formula	symmetry	case	method	remark	result
MgZn2Hg2S3Se2	C2	-	PET-OMat-S (machine-learned potential)	-	bulk elastic modulus 52 GPa
(110) FH2K2Rb surface	I4/mmm, no. 139	5.6 Å slab	DFT-PBEsol	-	ionization potential 3.5 eV
Ba2CaO6Tc	I4/m, no. 87	-	MS1	-	electronic density of states near the Fermi level (within about 0.4 eV) 0.540 states/eV per atom
(11-20) CuRh3 surface	R-3m, no. 166	8.0 Å slab	DFT (LDA)	doubtful: it includes the strain energy of another functional's geometry	surface energy σ 2.8 J m-2